Computed values

r2SCAN+SOC gives tetragonal AgRh₂Si (space group P4/mmm) a calculated band gap E_g of 0.0 eV.

DFT-PBEsol predicts that a (001)-oriented surface of monoclinic Pt₄Rh₃Cr₂ (space group C2/m) (15.3 Å thick layer) (remark: not the ground state) has a DOS within ~0.2 eV of E_F of 1.412 states/eV per atom, a spin polarization near the Fermi level of 16.32 % and a maximum atom-resolved spin moment of 2.047 μ_B.